Simulation summary

Task: estimate the r2SCAN+rVV10 result for the reaction O-H* + SiH(NMe2)3 → O-SiH(NMe2)2* + HNMe2 (first ligand exchange) on a-SiO2 with 4.1 OH/nm² (1.45 nm² supercell) (remark: not checked against measurements; one patch of a glass that a learned potential made).
Answer: reactant adsorption energy (negative if bound) -1.26 eV, energy of reaction between isolated reactants and isolated products -0.98 eV, reaction energy at the most stable site found, from separated reactants to separated products -1.40 eV, energy of reaction from isolated reactants to adsorbed products, before any product desorbs -1.23 eV and energy cost of desorbing the gaseous product from the surface 0.25 eV

Task: estimate the RPBE//r2SCAN+rVV10 result for the reaction SiHCl3(g) → SiHCl2* + Cl* (dissociative adsorption; SiHCl2 goes to the Ge atom and Cl to the Si atom) at two neighbouring rebonded atoms at a step's foot (bare Si and bare Ge) on stepped Si(001)-(2×1) with rebonded SB steps, H-terminated except at the reaction site (4.73 nm² supercell) (remark: not checked against measurements).
Answer: reactant adsorption energy (negative if bound) 0.26 eV and reaction energy from separated reactants to product -1.60 eV

Task: estimate the HSE06-D3(BJ)//r2SCAN+rVV10 result for the etch step (*Si)3Si• + COF2(g) → (*Si)3SiF + COF(g) (the dangling bond taking F from COF2) on Si(111), with one F on each top Si atom (1.15 nm² cell) (remark: not checked against measurements).
Answer: reactant adsorption energy before reaction (negative means binding) -0.25 eV, E_rxn, isolated reactants to isolated products -0.25 eV, energy of reaction from the isolated reactants to the adsorbed products, without desorption -0.36 eV and desorption energy of the gaseous reaction product 0.12 eV

Q: What does HSE06-D3(BJ)//r2SCAN+rVV10 give for the reaction B2H6(g) → BH3* + BH3(g) (dissociative adsorption) at two bonded surface atoms (bare Ge and bare Ge) on H-terminated Ge(110) except at the reaction site (1.36 nm² supercell) (remark: not checked against measurements)?
A: The reactant adsorption energy (negative if bound) is -0.39 eV, the energy of reaction between isolated reactants and isolated products is 1.04 eV and the reaction energy at the most stable site found, from separated reactants to separated products is 0.98 eV.